Computed values

polar Pca2₁ ZrO₂ containing Er on 6.25% of cation sites together with compensating O-site vacancies on 1.56% of O sites, (111) growth plane, -2% biaxial strain, disorder represented by a single quasi-random Zr₃₀Er₂O₆₃ supercell
functional: r2SCAN+rVV10
mean net Bader charge of Er: 2.19 e
mean net Bader charge of Zr: 2.68 e
mean net Bader charge of O: -1.35 e